Formula	Symmetry	Theory	Undoped Seebeck coefficient (900 K) [μV/K]
Ag3AsO4	R3c	HSE06 + spin-orbit coupling	-662